Calculated properties

Calculations on an O atom (bonded to 1 In and 2 Ga; 3.23 Å from the defect) at an O vacancy (charge 0; the missing O was bonded to 2 In and 2 Ga; nearest metals Ga at 1.0 Å, Ga at 2.2 Å, In at 2.2 Å, In at 2.8 Å and Ga at 3.2 Å) in a-In-Ga-O (cation ratio In:Ga = 1:5) with LAK on r²SCAN geometries (remark: such values missed their lab check; a learned potential made the glass) yield a ¹⁷O quadrupole coupling constant (C_Q) of 5.33 MHz.
With r2SCAN, we obtain for an O atom (bonded to 4 In; 3.30 Å from the defect) at an O vacancy holding two H (charge +2; as one H on metal and a hydroxyl; the missing O was bonded to 4 In; nearest metals In at 2.1 Å, In at 2.3 Å, In at 2.5 Å, In at 2.6 Å and Ga at 3.3 Å) in amorphous phase of In-Ga-Zn-O with 4:1:1 cation stoichiometry (remark: such values missed their lab check; a learned potential made the glass) a ¹⁷O quadrupole coupling constant (C_Q) of 3.00 MHz and a η (EFG) of 0.58.
Calculations on an O atom (bonded to 1 Ga and 2 Zn at 1.87 to 2.01 Å) in amorphous phase of In-Ga-Zn-O with 1:3:6 cation stoichiometry (quenched sample no. 5, free of defects) with r²SCAN with semicore states (remark: such values missed their lab check; a learned potential made the glass) yield a ¹⁷O quadrupole coupling constant (C_Q) of -5.32 MHz.
With r2SCAN, we obtain for an O atom (bonded to 4 In; 3.72 Å from the defect) at an O vacancy holding one H (charge +1; as H on metal; the missing O was bonded to 3 In and 1 Zn; nearest metals In at 2.1 Å, In at 2.2 Å, In at 2.6 Å, Zn at 3.3 Å and In at 3.4 Å) in a-In-Zn-O (cation ratio In:Zn = 5:1) (remark: such values missed their lab check; a learned potential made the glass) a ¹⁷O quadrupole coupling constant (C_Q) of -2.37 MHz and a η (EFG) of 0.78.
Calculations on an O atom (bonded to 3 Ga; 2.63 Å from the defect) at an O vacancy holding two H (charge +2; as one H on metal and a hydroxyl; the missing O was bonded to 2 Ga and 1 Zn; nearest metals Ga at 1.9 Å, Ga at 2.2 Å, Zn at 2.6 Å, Ga at 3.0 Å and Ga at 3.6 Å) in amorphous phase of In-Ga-Zn-O with 1:4:1 cation stoichiometry with r2SCAN (remark: such values missed their lab check; a learned potential made the glass) yield a ¹⁷O quadrupole coupling constant (C_Q) of 5.15 MHz and a η (EFG) of 0.50.
With LAK on r²SCAN geometries, we obtain for an O atom (bonded to 4 Zn; 2.89 Å from the defect) at an O vacancy holding one H (charge -1; as H on metal; the missing O was bonded to 4 Zn; nearest metals Zn at 1.9 Å, Zn at 2.0 Å, Zn at 2.1 Å, Zn at 2.2 Å and Zn at 3.4 Å) in a-Ga-Zn-O (cation ratio Ga:Zn = 1:5) (remark: such values missed their lab check; a learned potential made the glass; it may ionize in a larger cell; metals trap two of the electrons, and in HSE06 such forms are almost never as stable as charge +1) a ¹⁷O quadrupole coupling constant (C_Q) of 0.71 MHz.
With r²SCAN with semicore states, we obtain for an O atom (bonded to 3 In at 2.06 to 2.35 Å) in In2O3 (amorphous) (quenched sample no. 5, free of defects) (remark: such values missed their lab check; a learned potential made the glass) a ¹⁷O quadrupole coupling constant (C_Q) of 4.84 MHz.
With LAK on r²SCAN geometries, we obtain for an O atom (bonded to 3 Ga; 2.20 Å from the defect) at an O vacancy (charge +2; the missing O was bonded to 2 Ga and 1 Zn; nearest metals Ga at 1.6 Å, Ga at 2.4 Å, Zn at 2.8 Å, Ga at 3.4 Å and Ga at 3.6 Å) in a-Ga-Zn-O (cation ratio Ga:Zn = 5:1) (remark: such values missed their lab check; a learned potential made the glass) a ¹⁷O quadrupole coupling constant (C_Q) of 4.47 MHz.
Calculations on an O atom (bonded to 4 Zn; 3.47 Å from the defect) at an O vacancy (charge 0; the missing O was bonded to 1 In and 3 Zn; nearest metals In at 1.5 Å, Zn at 1.9 Å, Zn at 2.2 Å, Zn at 2.9 Å and Zn at 3.3 Å) in a-In-Zn-O (cation ratio In:Zn = 1:1) with LAK on r²SCAN geometries (remark: such values missed their lab check; a learned potential made the glass) yield a ¹⁷O quadrupole coupling constant (C_Q) of 2.40 MHz.
Calculations on an O atom (bonded to 3 In and 1 Ga at 1.97 to 2.41 Å) in amorphous In-Ga oxide (In:Ga = 2:1) (defect-free, quenched sample 8) with LAK on r²SCAN geometries (remark: such values missed their lab check; a learned potential made the glass) yield a ¹⁷O quadrupole coupling constant (C_Q) of -2.72 MHz.
Calculations on an O atom (bonded to 1 In and 2 Ga at 1.85 to 2.11 Å) (the lower in coupling of 2 such) in a-In-Ga-O (cation ratio In:Ga = 1:2) (quenched sample no. 5, free of defects) with LAK on r²SCAN geometries (remark: such values missed their lab check; a learned potential made the glass) yield a ¹⁷O quadrupole coupling constant (C_Q) of 5.11 MHz.
Calculations on an O atom (bonded to 3 In and 1 Zn; 2.44 Å from the defect) at an O vacancy (charge 0; the missing O was bonded to 3 In and 1 Zn; nearest metals Zn at 1.6 Å, In at 2.1 Å, In at 2.3 Å, In at 2.8 Å and In at 2.9 Å) in amorphous phase of In-Ga-Zn-O with 5:1:6 cation stoichiometry with HSE06 on r²SCAN geometries (remark: such values missed their lab check; a learned potential made the glass) yield a ¹⁷O quadrupole coupling constant (C_Q) of 2.88 MHz.
Calculations on an O atom (bonded to 3 Ga; 2.59 Å from the defect) at an O vacancy (charge +2; the missing O was bonded to 2 Ga and 1 Zn; nearest metals Ga at 1.7 Å, Ga at 2.3 Å, Zn at 2.5 Å, Ga at 3.4 Å and Zn at 3.7 Å) in amorphous phase of In-Ga-Zn-O with 2:3:1 cation stoichiometry with LAK on r²SCAN geometries (remark: such values missed their lab check; a learned potential made the glass; includes a lasting rearrangement of the glass) yield a ¹⁷O quadrupole coupling constant (C_Q) of 5.49 MHz.
With r²SCAN with semicore states, we obtain for an O atom (bonded to 1 In and 2 Ga at 1.87 to 2.19 Å) in amorphous phase of In-Ga-Zn-O with 1:2:1 cation stoichiometry (quenched sample no. 5, free of defects) (remark: such values missed their lab check; a learned potential made the glass) a ¹⁷O quadrupole coupling constant (C_Q) of 5.74 MHz.
With HSE06 on r²SCAN geometries, we obtain for an O atom (bonded to 3 Ga; 2.49 Å from the defect) at interstitial H (charge -1; as a hydroxyl; nearest metals Ga at 2.3 Å, Ga at 2.5 Å, Ga at 2.7 Å, Ga at 2.8 Å and Ga at 3.0 Å) in amorphous Ga2O3 (remark: such values missed their lab check; a learned potential made the glass; metals trap two of the electrons; includes a lasting rearrangement of the glass) a ¹⁷O quadrupole coupling constant (C_Q) of 4.30 MHz.
Calculations on an O atom (bonded to 1 In and 2 Ga at 1.84 to 2.12 Å) in a-In-Ga-O (cation ratio In:Ga = 3:1) (quenched sample no. 6, free of defects) with r²SCAN with semicore states (remark: such values missed their lab check; a learned potential made the glass) yield a ¹⁷O quadrupole coupling constant (C_Q) of 4.51 MHz.
With r2SCAN, we obtain for an O atom (bonded to 2 In and 2 Zn; 3.80 Å from the defect) at an O vacancy (charge +2; the missing O was bonded to 3 In and 1 Zn; nearest metals Zn at 2.2 Å, In at 2.4 Å, In at 2.5 Å, In at 2.6 Å and In at 3.0 Å) in amorphous In-Ga-Zn oxide (In:Ga:Zn = 5:1:3) (remark: such values missed their lab check; a learned potential made the glass; the sign means little, as η is near 1) a ¹⁷O quadrupole coupling constant (C_Q) of -2.46 MHz and a η (EFG) of 0.94.
Calculations on an O atom (bonded to 3 In at 2.00 to 2.14 Å) in amorphous phase of In-Ga-Zn-O with 3:2:1 cation stoichiometry (quenched sample no. 6, free of defects) with LAK on r²SCAN geometries (remark: such values missed their lab check; a learned potential made the glass) yield a ¹⁷O quadrupole coupling constant (C_Q) of 3.11 MHz.
With LAK on r²SCAN geometries, we obtain for an O atom (bonded to 2 Ga and 1 Zn; 3.47 Å from the defect) at interstitial H (charge +1; as a hydroxyl; nearest metals Ga at 2.4 Å, Zn at 2.6 Å, Ga at 2.7 Å, Zn at 2.9 Å and Ga at 3.1 Å) in a-Ga-Zn-O (cation ratio Ga:Zn = 1:1) (remark: such values missed their lab check; a learned potential made the glass) a ¹⁷O quadrupole coupling constant (C_Q) of 4.23 MHz.
With HSE06 on r²SCAN geometries, we obtain for an O atom (bonded to 1 In and 2 Ga; 3.97 Å from the defect) at interstitial H (charge +1; as a hydroxyl; nearest metals Ga at 2.3 Å, Ga at 2.5 Å, In at 2.7 Å, In at 2.8 Å and Ga at 3.3 Å) in amorphous In-Ga oxide (In:Ga = 1:1) (remark: such values missed their lab check; a learned potential made the glass; includes a lasting rearrangement of the glass) a ¹⁷O quadrupole coupling constant (C_Q) of 5.64 MHz.
Calculations on an O atom (bonded to 1 In and 3 Zn; 2.84 Å from the defect) at an O vacancy holding one H (charge -1; as H on metal; the missing O was bonded to 2 In and 2 Zn; nearest metals Zn at 1.5 Å, In at 1.7 Å, Zn at 2.1 Å, In at 2.5 Å and In at 3.5 Å) in amorphous phase of In-Ga-Zn-O with 2:1:3 cation stoichiometry with HSE06 on r²SCAN geometries (remark: such values missed their lab check; a learned potential made the glass; it may ionize in a larger cell; metals trap two of the electrons, and in HSE06 such forms are almost never as stable as charge +1) yield a ¹⁷O quadrupole coupling constant (C_Q) of 2.26 MHz.
Calculations on an O atom (bonded to 2 In and 1 Zn; to 3 In and 1 Zn without the defect; 2.74 Å from the defect) at an O vacancy (charge 0; the missing O was bonded to 4 In; nearest metals In at 1.4 Å, In at 2.1 Å, In at 2.2 Å, In at 2.5 Å and In at 3.8 Å) in amorphous phase of In-Ga-Zn-O with 10:1:1 cation stoichiometry with LAK on r²SCAN geometries (remark: such values missed their lab check; a learned potential made the glass; it may ionize in a larger cell) yield a ¹⁷O quadrupole coupling constant (C_Q) of -3.08 MHz.
With HSE06 on r²SCAN geometries, we obtain for an O atom (bonded to 2 In and 2 Zn; 2.83 Å from the defect) at an O vacancy with one H 3.8 Å away (charge -1; as H on metal; the missing O was bonded to 3 In and 1 Zn; the metals nearest to the vacant site are Zn at 1.8 Å, In at 1.8 Å, In at 2.2 Å, Zn at 2.9 Å and In at 3.2 Å) in a-In-Zn-O (cation ratio In:Zn = 2:1) (remark: such values missed their lab check; a learned potential made the glass; it may ionize in a larger cell; metals trap two of the electrons, and in HSE06 such forms are almost never as stable as charge +1) a ¹⁷O quadrupole coupling constant (C_Q) of -3.43 MHz.
With HSE06 on r²SCAN geometries, we obtain for an O atom (bonded to 4 Zn; 3.94 Å from the defect) at an O vacancy (charge +2; the missing O was bonded to 4 Zn; nearest metals Zn at 2.2 Å, Zn at 2.4 Å, Zn at 2.5 Å, Zn at 2.8 Å and Zn at 3.5 Å) in amorphous In-Zn oxide (In:Zn = 1:3) (remark: such values missed their lab check; a learned potential made the glass) a ¹⁷O quadrupole coupling constant (C_Q) of -1.89 MHz.